DFT results

ilmenite-type ZnSnO3 (R-3), +1% biaxial strain in the (10-10) plane, other dimensions held; rigid-ion Morse (force field); energy relative to the unstrained structure 2.275 meV per atom; avg. in-plane stress (+ = tension) 3.148 GPa
cubic MgYAuPb (F4̄3m), (001)-plane biaxial strain: -1%; PBE (remark: doubtful); energy relative to the unstrained structure 0.372 meV per atom
monoclinic Co₂Ni₂GeSi₃ (Pm), (100)-plane biaxial strain: -4.5%; MACE-MPA-0 (machine-learned potential); energy relative to the unstrained structure 42.16 meV per atom; avg. in-plane stress (+ = tension) -12.43 GPa
cubic cesium lead bromide, (001)-plane biaxial strain: +0.75%; PET-MAD-S 1.6 (machine-learned potential); energy relative to the unstrained structure 0.711 meV per atom; avg. in-plane stress (+ = tension) 0.364 GPa
monoclinic Ti₅MoN₆ (C2/m), uniaxially strained by -1.2% along [001]; GFN1-xTB (tight binding); energy relative to the unstrained structure 0.619 meV per atom; applied uniaxial stress (σ > 0 for tension) -1.987 GPa
cubic SiO₂ (silica) (P2₁3), uniaxially strained by -1.2% along [110]; non-SCC DFTB (tight binding) (remark: doubtful); energy relative to the unstrained structure -6.436 meV per atom; applied uniaxial stress (σ > 0 for tension) 0.515 GPa
stannite copper cadmium tin selenide, (001) biaxial strain, ε∥ = +1%, ε⊥ = 0; PBEsol; energy relative to the unstrained structure 1.328 meV per atom
GeSb2Se4, sheet, +2.4% biaxial strain in its plane; rev-vdW-DF2; energy relative to the unstrained structure 7.846 meV per atom; avg. in-plane σ2D (tension > 0) 2.585 N/m